Crystal, Case, Functional, Remark, Result
amorphous indium gallium oxide with an atomic In:Ga ratio of 1:5, "O atom (bonded to 1 In and 2 Ga; 3.43 Å from the defect) at an O vacancy with two H 4.2 and 7.2 Å away (charge +2; as one H on metal and a hydroxyl; the missing O was bonded to 3 Ga; the metals nearest to the vacant site are Ga at 1.9 Å, Ga at 2.2 Å, Ga at 2.3 Å, Ga at 3.0 Å and Ga at 3.0 Å)", LAK on r2SCAN geometries, such values missed their lab check; a learned potential made the glass, quadrupole coupling C_Q of ¹⁷O 5.05 MHz
amorphous indium zinc oxide with an atomic In:Zn ratio of 1:5, "O atom (bonded to 3 In and 1 Zn; 3.86 Å from the defect) at an O vacancy with one H 3.5 Å away (charge -1; as H on metal; the missing O was bonded to 1 In and 3 Zn; the metals nearest to the vacant site are In at 1.6 Å, Zn at 1.9 Å, Zn at 2.6 Å, Zn at 2.6 Å and Zn at 3.0 Å)", r2SCAN, "such values missed their lab check; a learned potential made the glass; metals trap two of the electrons, and in HSE06 such forms are almost never as stable as charge +1; includes a lasting rearrangement of the glass", quadrupole coupling C_Q of ¹⁷O 1.91 MHz; field-gradient asymmetry η 0.24
amorphous gallium zinc oxide with an atomic Ga:Zn ratio of 1:5, "O atom (bonded to 1 Ga and 2 Zn; 2.64 Å from the defect) at interstitial H (charge -1; as a hydroxyl; nearest metals Zn at 2.3 Å, Zn at 2.5 Å, Zn at 2.8 Å, Zn at 3.0 Å and Zn at 3.4 Å)", r2SCAN, "such values missed their lab check; a learned potential made the glass; metals trap two of the electrons, and in HSE06 such forms are almost never as stable as charge +1; includes a lasting rearrangement of the glass", quadrupole coupling C_Q of ¹⁷O 3.91 MHz; field-gradient asymmetry η 0.47
non-crystalline In–Ga–Zn oxide with [In]:[Ga]:[Zn] = 2:1:2, "O atom (bonded to 3 In; 3.69 Å from the defect) at interstitial H (charge +1; as a hydroxyl; nearest metals In at 2.6 Å, Zn at 2.7 Å, In at 2.7 Å, Ga at 2.7 Å and In at 3.0 Å)", r2SCAN, such values missed their lab check; a learned potential made the glass, quadrupole coupling C_Q of ¹⁷O 4.38 MHz; field-gradient asymmetry η 0.34
amorphous indium zinc oxide with an atomic In:Zn ratio of 1:2, "O atom (bonded to 1 In and 3 Zn; 3.29 Å from the defect) at an O vacancy (charge 0; the missing O was bonded to 1 In and 3 Zn; nearest metals Zn at 1.5 Å, Zn at 1.7 Å, Zn at 1.8 Å, In at 2.8 Å and In at 2.9 Å)", HSE06 on r2SCAN geometries, such values missed their lab check; a learned potential made the glass, quadrupole coupling C_Q of ¹⁷O -3.54 MHz
non-crystalline In–Ga–Zn oxide with [In]:[Ga]:[Zn] = 2:3:1, "O atom (bonded to 2 In, 1 Ga and 1 Zn at 1.93 to 2.21 Å), non-defective cell, melt-quench realization 5", HSE06 on r2SCAN geometries, such values missed their lab check; a learned potential made the glass, quadrupole coupling C_Q of ¹⁷O -2.15 MHz
amorphous indium zinc oxide with an atomic In:Zn ratio of 5:1, "O atom (bonded to 4 In at 2.10 to 2.22 Å), non-defective cell, melt-quench realization 4", r2SCAN, "such values missed their lab check; a learned potential made the glass; the sign means little, as η is near 1", quadrupole coupling C_Q of ¹⁷O 1.69 MHz; field-gradient asymmetry η 0.96
amorphous In-Ga-Zn oxide (In:Ga:Zn = 5:1:6), "O atom (bonded to 2 In and 2 Zn; 3.52 Å from the defect) at an O vacancy with one H 2.4 Å away (charge -1; as H on metal; the missing O was bonded to 1 In and 2 Zn; the metals nearest to the vacant site are Zn at 1.5 Å, Zn at 1.6 Å, In at 2.4 Å, Zn at 2.8 Å and Zn at 2.9 Å)", HSE06 on r2SCAN geometries, "such values missed their lab check; a learned potential made the glass; it may ionize in a larger cell; metals trap two of the electrons, and in HSE06 such forms are almost never as stable as charge +1; the sign means little, as η is near 1", quadrupole coupling C_Q of ¹⁷O -2.87 MHz
amorphous gallium zinc oxide with an atomic Ga:Zn ratio of 1:2, "O atom (bonded to 4 Zn; 3.94 Å from the defect) at an O vacancy (charge +2; the missing O was bonded to 1 Ga and 3 Zn; nearest metals Zn at 2.3 Å, Zn at 2.4 Å, Zn at 2.7 Å, Ga at 3.0 Å and Ga at 3.5 Å)", LAK on r2SCAN geometries, such values missed their lab check; a learned potential made the glass, quadrupole coupling C_Q of ¹⁷O -1.29 MHz
amorphous gallium zinc oxide with an atomic Ga:Zn ratio of 5:1, "O atom (bonded to 2 Ga and 2 Zn at 1.88 to 2.09 Å), non-defective cell, melt-quench realization 3", r2SCAN, such values missed their lab check; a learned potential made the glass, quadrupole coupling C_Q of ¹⁷O 2.00 MHz; field-gradient asymmetry η 0.69
non-crystalline In–Ga–Zn oxide with [In]:[Ga]:[Zn] = 10:1:1, "O atom (bonded to 4 In at 2.09 to 2.30 Å) (the lower in coupling of 2 such), non-defective cell, melt-quench realization 6", HSE06 on r2SCAN geometries, such values missed their lab check; a learned potential made the glass, quadrupole coupling C_Q of ¹⁷O 2.01 MHz
amorphous indium gallium oxide with an atomic In:Ga ratio of 1:1, "O atom (bonded to 1 In and 2 Ga; 3.20 Å from the defect) at an O vacancy (charge +2; the missing O was bonded to 2 In and 1 Ga; nearest metals In at 2.1 Å, In at 2.7 Å, Ga at 3.0 Å, Ga at 3.0 Å and Ga at 3.2 Å)", r2SCAN, "such values missed their lab check; a learned potential made the glass; includes a lasting rearrangement of the glass; the sign means little, as η is near 1", quadrupole coupling C_Q of ¹⁷O 4.81 MHz; field-gradient asymmetry η 0.92